Computed values

At the r²SCAN level, an O atom (bonded to 1 In, 2 Ga and 1 Zn; 4.00 Å from the defect) at interstitial H (charge -1; as a hydroxyl; nearest metals Zn at 2.3 Å, Ga at 2.3 Å, Ga at 2.5 Å, Ga at 2.6 Å and Zn at 2.9 Å) in amorphous form of InGaZnO₄ (remark: such values missed their lab check; a learned potential made the glass; it may ionize in a larger cell; metals trap two of the electrons, and in HSE06 such forms are almost never as stable as charge +1) shows an oxygen-17 quadrupolar coupling C_Q of -3.90 MHz and an EFG asymmetry parameter η of 0.77.
According to HSE06 on r2SCAN geometries, an O atom (of a hydroxyl; neighbours Ga at 1.84 Å (which has 4 O), Zn at 1.93 Å (4 O); H at 1.039 Å; 1.04 Å from the defect) at interstitial H (charge -1; as a hydroxyl; nearest metals Ga at 2.2 Å, Zn at 2.2 Å, Ga at 2.5 Å, Zn at 2.6 Å and In at 3.1 Å) in amorphous multicomponent oxide with In, Ga and Zn cations in a mole ratio of 4:2:3 (remark: such values missed their lab check; a learned potential made the glass; metals trap two of the electrons, and in HSE06 such forms are almost never as stable as charge +1; includes a lasting rearrangement of the glass) has an oxygen-17 quadrupolar coupling C_Q of 5.02 MHz and an EFG asymmetry parameter η of 0.47.
At the r²SCAN level, an O atom (bonded to 3 In and 1 Ga at 1.90 to 2.38 Å) in amorphous multicomponent oxide with In, Ga and Zn cations in a mole ratio of 3:1:2 (melt-quench model no. 2, without defects) (remark: such values missed their lab check; a learned potential made the glass; the sign means little, as η is near 1) shows an oxygen-17 quadrupolar coupling C_Q of -3.25 MHz and an EFG asymmetry parameter η of 0.93.
At the r²SCAN level, an O atom (bonded to 3 In; to 4 In without the defect; 2.91 Å from the defect) at interstitial H (charge -1; as H on metal; nearest metals In at 2.0 Å, In at 2.0 Å, In at 2.8 Å, In at 2.9 Å and In at 3.0 Å) in amorphous multicomponent oxide with In, Ga and Zn cations in a mole ratio of 3:1:1 (remark: such values missed their lab check; a learned potential made the glass; usually not the lowest form at this charge; includes a lasting rearrangement of the glass) shows an oxygen-17 quadrupolar coupling C_Q of 6.29 MHz and an EFG asymmetry parameter η of 0.26.